Simulation summary

r²SCAN run on Tl2ZnF4 in I4/mmm, tetragonal finished: hole conductivity effective mass (directional harmonic mean) = 1.649 m_e
r²SCAN run on hexagonal SrNiO3 in P63/mmc, at 9 GPa finished: hole conductivity effective mass (directional harmonic mean) = 3.514 m_e, median optical transition energy = 3.529 eV
PBEsol run on Sc3SbIn2F14 in Imm2, orthorhombic, at 20 GPa finished: hole conductivity effective mass (directional harmonic mean) = 3.545 m_e
PBEsol run on Pb5STe4 in R-3m, rhombohedral, +2.25% biaxial strain in the (11-20) plane, other dimensions held finished: hole conductivity effective mass (directional harmonic mean) = 0.130 m_e, ΔE vs. the undeformed cell = 10.33 meV/atom, average in-plane normal stress (+ tensile, − compressive) = 2.222 GPa
HLE16 run on N in C2/m, monoclinic, at 1 GPa (remark: doubtful) finished: hole conductivity effective mass (directional harmonic mean) = 6.209 m_e
optB88-vdW run on B2 MgO finished: hole conductivity effective mass (directional harmonic mean) = 1.357 m_e
PBEsol run on dolomite (CaMgC2O6), -0.8% uniaxial strain along [11-20] (remark: doubtful) finished: hole conductivity effective mass (directional harmonic mean) = 3.724 m_e
PBEsol run on Ba2La2O5 in P21/c, +1.5% biaxial strain in the (001) plane (remark: doubtful) finished: hole conductivity effective mass (directional harmonic mean) = 3.271 m_e
r2SCAN+D3(BJ) run on Sn4H6Cl10Ge4 in P-1, triclinic (remark: doubtful) finished: hole conductivity effective mass (directional harmonic mean) = 4.114 m_e
SCAN+rVV10 run on C7H6N2 in P2_1, monoclinic, at 0.5 GPa (remark: doubtful) finished: hole conductivity effective mass (directional harmonic mean) = 5.759 m_e
r2SCAN+rVV10 run on ScHSSe in Cmc2_1, orthorhombic, +2% biaxial strain in the (010) plane (remark: doubtful) finished: hole conductivity effective mass (directional harmonic mean) = 0.542 m_e
WC run on BaLaO6I in P312, trigonal finished: hole conductivity effective mass (directional harmonic mean) = 1.500 m_e
MGGAC run on C5FeO5 in C2/c, monoclinic (remark: doubtful) finished: hole conductivity effective mass (directional harmonic mean) = 6.495 m_e
optB88-vdW run on Y2O2Te in I4/mmm, tetragonal finished: hole conductivity effective mass (directional harmonic mean) = 0.442 m_e
SOGGA11 run on Ga3Al2P4As in R3m, rhombohedral, on the lattice of In3Al2P4As finished: hole conductivity effective mass (directional harmonic mean) = 0.159 m_e
HSE06 run on ZnMn2TiO6 in R3, rhombohedral, -1.5% biaxial strain in the (0001) plane finished: hole conductivity effective mass (directional harmonic mean) = 3.240 m_e, highest spin moment of any atom = 4.297 μ_B, ΔE vs. the undeformed cell = 5.901 meV/atom, average in-plane normal stress (+ tensile, − compressive) = -6.176 GPa
SG4 run on Cd5Mg3S7Te in Cm finished: hole conductivity effective mass (directional harmonic mean) = 0.480 m_e
WC run on MgAl2Se2S2 in C2, monoclinic finished: hole conductivity effective mass (directional harmonic mean) = 1.225 m_e
r²SCAN run on Ca2TiO4 in I4/mmm, tetragonal finished: hole conductivity effective mass (directional harmonic mean) = 1.387 m_e
vdW-DF-C09 run on alpha-SnSe in Pnma, +1.5% uniaxial strain along [001], other dimensions held finished: hole conductivity effective mass (directional harmonic mean) = 0.336 m_e; vs experiment: unstrained SnSe (orthorhombic, Pnma): hole mass = 0.15 m_e (density-of-states)
MVS run on SrCaS2O8 in R-3, -0.8% uniaxial strain along [0001] finished: hole conductivity effective mass (directional harmonic mean) = 2.950 m_e
SG4 run on POF in P2_1, monoclinic, +3.6% uniaxial strain along [001] (remark: doubtful: the cell may not be fully relaxed) finished: hole conductivity effective mass (directional harmonic mean) = 1.297 m_e
PBEsol run on Ge2SnSiO8 in Pmmm, orthorhombic finished: hole conductivity effective mass (directional harmonic mean) = 1.430 m_e, G_Hill = 127.7 GPa, Hill Young's modulus EH = 325.0 GPa, ν_VRH = 0.273, longitudinal wave speed cL in a polycrystal = 8.286 km/s
r²SCAN run on Ag2ZnSiSSe3 in Cm, monoclinic, -1.2% biaxial strain in the (001) plane (remark: doubtful) finished: hole conductivity effective mass (directional harmonic mean) = 0.544 m_e
PBEsol run on Rb2PbTe2 in Ibam, -0.75% biaxial strain in the (001) plane (remark: doubtful) finished: hole conductivity effective mass (directional harmonic mean) = 1.584 m_e
rMGGAC run on Cs3NaS4 in Immm, orthorhombic finished: hole conductivity effective mass (directional harmonic mean) = 1.423 m_e
r2SCAN+D3(BJ) run on C7H5Br2NO2 in P-1, triclinic, -3% uniaxial strain along [001], other dimensions held finished: hole conductivity effective mass (directional harmonic mean) = 2.593 m_e
HSE03+SOC run on C8H9FN2O3 in P-1, triclinic (remark: doubtful) finished: hole conductivity effective mass (directional harmonic mean) = 2.689 m_e
HLE16 run on Bi6O8S in R-3 (remark: doubtful) finished: hole conductivity effective mass (directional harmonic mean) = 2.399 m_e
r2SCAN+rVV10 run on C4Cl3CoO4Pb in R3 (remark: doubtful) finished: hole conductivity effective mass (directional harmonic mean) = 8.800 m_e
PBEsol+U run on MgCdZnSe3 in P63mc, at 3 GPa finished: hole conductivity effective mass (directional harmonic mean) = 0.359 m_e
rVV10 run on Pb2Bi2S3Po2 in P-3m1 (remark: doubtful: the gap is so narrow that the bands may be inverted) finished: hole conductivity effective mass (directional harmonic mean) = 0.105 m_e